Calculated properties

At the optB88-vdW level, Hf₃TaS₅Te₃ (P3m1) shows an E_form of -1.32 eV/atom.
According to HSE06 hybrid DFT, AgSnGaF₆ (P3) (remark: doubtful: it includes the strain energy of another functional's geometry) has an E_form of -2.21 eV/atom.
According to PET-MAD-S 1.6+D3(BJ) (machine-learned potential), C₄Cl₄S₃ (P1̄) has an E_form of -0.03 eV/atom.
According to PET-OMat-S (machine-learned potential), Sc₅Co₄Sn (P4/mmm) has an E_form of -0.40 eV/atom.
According to DFT (PBEsol), Nb₄Al₂BC (P312) has an E_form of -0.54 eV/atom.
At the vdW-DF2 level, Na₃K₃Zn₂NiO₆ (P31m) (remark: doubtful: it includes the strain energy of another functional's geometry) shows an E_form of -1.28 eV/atom.
According to r2SCAN meta-GGA, Zn₂Al₂N₂SO (Pm) has an E_form of -1.30 eV/atom.
At the HSE06 hybrid DFT level, MoNi₂Si₂ (I4/mmm) (remark: doubtful: it includes the strain energy of another functional's geometry) shows an E_form of -0.42 eV/atom.
According to r2SCAN+rVV10, Ru₄Pd₅ (I4/mmm) has an E_form of 0.15 eV/atom.
According to HSE06 hybrid DFT, ZnSiSe (P3m1) has an E_form of 0.12 eV/atom.
According to DFT-LDA, Nb₅CN₄ (R3̄m) has an E_form of -1.27 eV/atom.
At the r2SCAN+D3(BJ) level, W2MoS4Te2 (Cm) shows an E_form of -0.69 eV/atom.